Computed values

According to HSE06 on r2SCAN geometries, an In atom (bonded to 5 O at 2.06 to 2.23 Å) in amorphous In-Ga-Zn oxide (In:Ga:Zn = 2:1:2) (defect-free, quenched sample 6) (remark: such values missed their lab check, which had only other elements; a learned potential made the glass) has a ¹¹⁵In C_Q of -267 MHz.
At the r2SCAN ΔSCF on r2SCAN+rVV10 geometries level, an Al atom (bonded to 3 O, and to O of the surface) of intact adsorbed Al(OiPr)3 on surface-hydroxylated (0001) α-Al2O3 (areal density of bridging OH = 15.3 nm⁻²) (coverage 0.73 per nm²) (remark: not checked against measurements) shows a core-level Al 2p3/2 binding-energy shift (relative to Al bonded to 3 O in gaseous Al(OiPr)3) of -1.62 eV, an initial-state part of the Al 2p3/2 shift (relative to Al bonded to 3 O in gaseous Al(OiPr)3) of -0.74 eV and a final-state (screening) part of the Al 2p3/2 shift (relative to Al bonded to 3 O in gaseous Al(OiPr)3) of -0.88 eV.
According to LC-ωPBE-D3(BJ)/SMD//B3LYP-D4, the cleavage by aqueous H3PO4 of the Si–N bond of Si(NH2)2-NH in cyclic Si(NH2)2NH(SiH2NH)3, a cluster model for silicon nitride (3 further explicit waters, etchant at 1 mol/L, associative path) (remark: this method missed its lab check; ωB97M-V's Si-N barriers are far below those from measured etch rates) has a Gibbs free energy barrier at 25 °C (largest rise from the reactants or any preceding minimum) of 32.6 kJ mol⁻¹ and a log10(k_Eyring/s⁻¹) per bond at 25 °C with 1 mol/L etchant of 7.1.
According to r2SCAN on HSE06 geometries, the titanium–fluorine complex (TiHf–FO) in baddeleyite-type HfO2 (charge -1, spin 1, on the O site with 3 Hf at a mean 2.08 Å, about C1 symmetry, nucleus: O with 3 Hf at 2.09 to 2.21 Å and 1 Ti at 2.24 Å, 2.24 Å from the atom with the most spin) has a ¹⁷O CQ of 0.33 MHz and a N↑ − N↓ in the atom's Voronoi cell of 0.041 electrons.